{"formula": "As2GaK2Li", "sg": "#64", "case": "(110) face, d_slab = 14.4 Å", "xc": "HISS", "E_vac − E_VBM [eV]": 3.79}
{"formula": "Pt7Ag5", "sg": "Cm", "case": "Zn substituting for Pt (site 5 of 7), 1 in 21", "xc": "DFT-r2SCAN", "density of states N(E) averaged over approximately EF ± 0.4 eV [states/eV per atom]": 0.740}
{"formula": "Mg2Sn5", "sg": "#127", "case": "(100) face, d_slab = 15.6 Å", "xc": "DFT-HSE06", "density of states N(E) averaged over approximately EF ± 0.2 eV [states/eV per atom]": 0.371}
{"formula": "ordered W0.25Mo0.75Se1.5Te0.5", "sg": "#44", "case": "W(Te)^0, supercell of 24 atoms", "xc": "rev-vdW-DF2", "calculated gap between the highest occupied and lowest unoccupied levels [eV]": 0.000}